First-principles data

formula & space group & system & theory & remark & result \\
\hline
Ca5Si2N6 & C2/m & N-on-Si antisite defect, 4i position, fractional coordinates 0.35, 0, 0.93 & r²SCAN with HSE06 band edges & further charges may be stable & unpaired electrons (charge +1) 0.00; unpaired electrons (charge -1) 0.00; unpaired electrons (charge -3) 2 \\
Zr3TiO8 & I-42m & N substituting for O, 8i position, fractional coordinates 0.22, 0.22, 0.41 & r²SCAN with HSE06 band edges & - & unpaired electrons (charge +3) 0.00; unpaired electrons (charge +2) 1; unpaired electrons (charge +1) 0.00; unpaired electrons (charge -1) 0.00 \\
Bi2Si3O9 & P63/m & Sn substituting for Bi & r²SCAN with HSE06 band edges & - & unpaired electrons (charge +1) 0.00; unpaired electrons (charge 0) 1; unpaired electrons (charge -1) 0.00 \\
4H-SiC & - & Ca substituting for Si, site 2a: 0 0 0 & r²SCAN with HSE06 band edges & - & unpaired electrons (charge +1) 3; unpaired electrons (charge 0) 2; unpaired electrons (charge -1) 1; unpaired electrons (charge -2) 0.00 \\